DFT results

crystal	symmetry	case	theory	remark	result	measured
CrBr3	R-3	-	rev-vdW-DF2	-	lattice constant a 6.322 Å; lattice constant c 18.22 Å; density 4.609 g/cm³; mean distance to the nearest neighbour 2.503 Å; mean spacing of the layers 6.073 Å	a = 6.308, c = 18.35 Å (hexagonal axes), density 4.75 g/cm³ (X-ray)
Ti2CaSrO6	#121	neutral Sr-on-Ca antisite, relative to the pure elements, supercell of 40 atoms	MACE-MPA-0 (machine-learned potential)	-	formation energy -0.08 eV	-
VWNbTaO8	#6	-	PBEsol	-	magnetic moment 0.00 μB/atom	-
RbC2N3	-	(100) film, ~9 Å thick, outermost N replaced by P	PBE0@PBE	-	ionization potential 6.06 eV	-
post-perovskite IrCaO3	-	neutral Ca vacancy, relative to the pure elements, supercell of 30 atoms	MACE-MPA-0 (machine-learned potential)	-	formation energy 5.66 eV	-
SnSiC2	P-4m2	neutral Si vacancy, 32-atom cell	LDA	-	net spin moment of the cell 1.999 μB; largest spin moment on one atom 0.198 μB	-
Sn2Ag3Ni3	#115	-	PBEsol	-	density of states within about 0.4 eV of the Fermi level 0.549 states/eV per atom	-
(110)-oriented CoMoSi surface	#216	d_slab = 5.8 Å	RPBE	doubtful: it includes the strain energy of another functional's geometry	surface energy 1.91 J/m2	-